First-principles data

rock-salt SrO with 2 Be for Sr in 16 formula units (one quasi-random cell, stress-free, space group P-1, pseudocubic axes a ≤ b ≤ c) was studied in PBEsol (remark: not checked against measurements), where its lattice parameter along the a axis equals 5.075 angstrom, its lattice parameter b equals 5.081 angstrom, its cell parameter along the c axis equals 5.094 angstrom, its V per formula unit equals 32.77 Å3 and its maximum deviation of the cell angles from 90° equals 2.8 degrees.
Within r2SCAN+rVV10, anatase-phase TiO2 with 2 Y substituted for Ti and 1 O atom removed in a cell of 24 formula units (lowest arrangement found, stress-free, space group Pm, the ideal anatase cell's axes a ≤ b) (remark: not checked against measurements) is found to have a lattice parameter along the a axis of 3.792 angstrom, a lattice parameter b of 3.796 angstrom, a cell parameter along the c axis of 9.803 angstrom, a V per formula unit of 35.28 Å3 and a maximum deviation of the cell angles from 90° of 0.1 degrees.
layered hexagonal (held flat) GaN with Li on 8.33% of the cation sites and Ta on 8.33% of the cation sites (stress-free, one quasi-random Ga40Li4Ta4N48 cell) was studied in PBEsol (remark: not checked against measurements), where its cell parameter a equals 3.339 angstrom and its unit-cell edge c equals 4.665 angstrom.
Within r2SCAN+rVV10, (Al, H) co-doped rutile TiO2 (1 Ti-site Al and 1 interstitial H in 8 f.u.) (lowest arrangement found, (101) film clamped to the lattice of IrO2, space group P1, the ideal rutile cell's axes) (remark: not checked against measurements; for one orientation of the dopants; the film keeps a shear from its dopants' order) is found to have a lattice parameter along the a axis of 4.679 angstrom, a lattice parameter b of 4.417 angstrom and a cell parameter along the c axis of 2.949 angstrom.
SrZrO3 perovskite (1 Y replacing Zr, 1 H interstitial, 8-f.u. cell) (lowest arrangement found, stress-free, space group P1, pseudocubic axes a ≤ b ≤ c) was studied in LDA (remark: not checked against measurements), where its lattice parameter along the a axis equals 4.046 angstrom, its lattice parameter b equals 4.073 angstrom, its cell parameter along the c axis equals 4.115 angstrom, its V per formula unit equals 67.80 Å3, its average M–X–M angle between connected octahedra equals 152.3 degrees and its maximum deviation of the cell angles from 90° equals 0.7 degrees.
Hf-doped layered hexagonal AlN with charge-compensating cation vacancies (Hf on 6.25%, vacancies on 2.08% of cation sites), layers held flat (clamped to the wurtzite phase's (0001) plane at -2% biaxial strain, one quasi-random Al44Hf3N48 cell) was studied in r2SCAN+rVV10 (remark: not checked against measurements), where its cell parameter a equals 3.076 angstrom and its unit-cell edge c equals 4.622 angstrom.
rocksalt-structured GaN with 6.25% of its cation sites taken by Mg and 2.08% by W (stress-free, one quasi-random Ga44Mg3WN48 cell) was studied in r2SCAN+rVV10 (remark: not checked against measurements), where its cell parameter a equals 4.223 angstrom.
Mg-Hf co-doped h-BN-like AlN (8.33% Mg, 8.33% Hf of cation sites), constrained to be planar (clamped to the wurtzite phase's (0001) plane at +1% biaxial strain, one quasi-random Al40Mg4Hf4N48 cell) was studied in PBEsol (remark: not checked against measurements), where its cell parameter a equals 3.212 angstrom and its unit-cell edge c equals 4.414 angstrom.